Calculated properties

[DFT (PBEsol)] Hf8Ag2CuNi [I4/mmm]: density of states within about 0.4 eV of the Fermi energy = 0.596 states/eV per atom, polycrystalline shear modulus in the Voigt-Reuss-Hill approximation = 60.24 GPa, Young's modulus (Voigt–Reuss–Hill average) = 156.7 GPa, highest phonon frequency at q = 0 for the cell used in the calculation = 167.0 cm^-1, ν_VRH = 0.301, aggregate compressional wave velocity V_P = 4.034 km s⁻¹